2H-WTe2 in #194 / rev-vdW-DF2 / lowest optical phonon at the zone centre (negative if imaginary): 22.68 cm⁻¹ / mean lattice thermal conductivity at 300 K: 15.43 W/(m K) / lattice thermal conductivity across the c axis at 300 K: 21.96 W/(m K) / lattice thermal conductivity along the c axis at 300 K: 2.378 W/(m K) / mean lattice thermal conductivity at 300 K with a single isotope of each element: 15.89 W/(m K)
AlTe in #166 / r2SCAN+D3(BJ) / lowest optical phonon at the zone centre (negative if imaginary): 51.56 cm⁻¹ / mean electronic relative permittivity: 7.037 / mean lattice thermal conductivity at 300 K: 11.84 W/(m K) / lattice thermal conductivity across the c axis at 300 K: 17.04 W/(m K) / lattice thermal conductivity along the c axis at 300 K: 1.443 W/(m K) / mean lattice thermal conductivity at 300 K with a single isotope of each element: 12.80 W/(m K)
MnSb2 in #140 / HSEsol / lowest optical phonon at the zone centre (negative if imaginary): 47.54 cm⁻¹
GaAlB2P4 in Amm2, on the lattice of GaAlB2As4 / PBEsol / lowest optical phonon at the zone centre (negative if imaginary): 111.3 cm⁻¹
GaTi4B2S in #187 / MACE-MPA-0 (machine-learned potential) / lowest optical phonon at the zone centre (negative if imaginary): 93.95 cm⁻¹
ZrV3P2 in I4mm / r2SCAN / lowest optical phonon at the zone centre (negative if imaginary): 132.7 cm⁻¹
SiGe7 in P-4m2, at 8 GPa / LDA / lowest optical phonon at the zone centre (negative if imaginary): 51.95 cm⁻¹
W2SO5 in #99, biaxially strained by +1.5% in the (110) plane / PBEsol (remark: doubtful: it relaxed to a cell whose proportions differ from the given one's by over 8%) / lowest optical phonon at the zone centre (negative if imaginary): -105.3 cm⁻¹
Ba2CaLaSb2 in P-4m2, on the lattice of Ba2CaScSb2 / PET-MAD-S 1.6 (machine-learned potential) / lowest optical phonon at the zone centre (negative if imaginary): 56.37 cm⁻¹
GaAu2Y2 in #65 / PBEsol / lowest optical phonon at the zone centre (negative if imaginary): 62.76 cm⁻¹
CuAg2Pt3 in #164, +1% [11-20] uniaxial strain / PET-MAD-S 1.6 (machine-learned potential) / lowest optical phonon at the zone centre (negative if imaginary): 28.89 cm⁻¹
CaSrMgMoO6 in F-43m / r2SCAN+D3(BJ) / lowest optical phonon at the zone centre (negative if imaginary): -184.0 cm⁻¹ / mean electronic relative permittivity: 4.508 / long-wavelength refractive index (mean over directions): 2.123 / birefringence (extraordinary less ordinary index): 0.000
TaNbPt3 in Cmcm / PBEsol / lowest optical phonon at the zone centre (negative if imaginary): 70.03 cm⁻¹
ordered Ga0.4Sc0.4Al0.2N in #160 / r2SCAN / lowest optical phonon at the zone centre (negative if imaginary): 102.6 cm⁻¹
In3GaP2Sb2 in C2, +3% biaxial strain in the (100) plane, other dimensions held / PBEsol / lowest optical phonon at the zone centre (negative if imaginary): 53.35 cm⁻¹
NbRb2SeCl5 in #107, at 4 GPa / r2SCAN / lowest optical phonon at the zone centre (negative if imaginary): 44.47 cm⁻¹ / mean electronic relative permittivity: 4.062 / long-wavelength refractive index (mean over directions): 2.015
KTlTeSe4 in Cm, +2.4% biaxial strain in the (001) plane / r2SCAN / lowest optical phonon at the zone centre (negative if imaginary): 28.56 cm⁻¹
VLiI3 in #194 / MACE-MPA-0 (machine-learned potential) (remark: not the ground state) / lowest optical phonon at the zone centre (negative if imaginary): -214.6 cm⁻¹
InCu2Mg3 in #123, biaxially strained by -0.75% in the (001) plane / PBEsol / lowest optical phonon at the zone centre (negative if imaginary): 58.70 cm⁻¹
Zr3SeS5 in #146, biaxially strained by -0.5% in the (0001) plane / HSE06+D3 / lowest optical phonon at the zone centre (negative if imaginary): 65.87 cm⁻¹
NaLaOS in #129 / BEEF-vdW / lowest optical phonon at the zone centre (negative if imaginary): 69.89 cm⁻¹
ScGaAl2N4 in P2/m / MACE-MPA-0+D3(BJ) (machine-learned potential) / lowest optical phonon at the zone centre (negative if imaginary): 132.4 cm⁻¹
Ca2HfZrSbP3 in Pm / PET-MAD-S 1.6 (machine-learned potential) / lowest optical phonon at the zone centre (negative if imaginary): 69.28 cm⁻¹
ZnBaAsF in #129 / PBEsol (remark: doubtful: the k-mesh, or the interpolation on it, may be too coarse) / lowest optical phonon at the zone centre (negative if imaginary): 37.03 cm⁻¹
TaNb2Mo5 in I4/mmm, -0.5% biaxial strain in the (001) plane / PET-OMat-S (machine-learned potential) / lowest optical phonon at the zone centre (negative if imaginary): 124.0 cm⁻¹
Al3Ga2InP6 in #156 / PBEsol / lowest optical phonon at the zone centre (negative if imaginary): 43.56 cm⁻¹
Ir2HfSi2 in #139 / HSE06 / lowest optical phonon at the zone centre (negative if imaginary): 78.94 cm⁻¹
ScCu5 in F-43m / HISS / lowest optical phonon at the zone centre (negative if imaginary): 87.20 cm⁻¹
zinc blende InP, biaxially strained by -0.75% in the (110) plane / PBEsol / lowest optical phonon at the zone centre (negative if imaginary): 298.3 cm⁻¹ / mean lattice thermal conductivity at 300 K: 62.85 W/(m K) / mean lattice thermal conductivity at 300 K with a single isotope of each element: 63.52 W/(m K) [experiment: unstrained InP (cubic, F-43m): thermal conductivity = 70 W/(m K)]
InCoNiSc in #216, at the lattice parameters of ScIrCoIn / HSE06 / lowest optical phonon at the zone centre (negative if imaginary): 151.1 cm⁻¹
Mg2C in #225, biaxially strained by +3% in the (001) plane / vdW-DF3-opt1 / lowest optical phonon at the zone centre (negative if imaginary): 335.7 cm⁻¹
PbLaO2Br in #107, biaxially strained by +2% in the (001) plane / PBEsol / lowest optical phonon at the zone centre (negative if imaginary): 58.00 cm⁻¹ / mean electronic relative permittivity: 5.203 / long-wavelength refractive index (mean over directions): 2.281 / birefringence (extraordinary less ordinary index): -0.122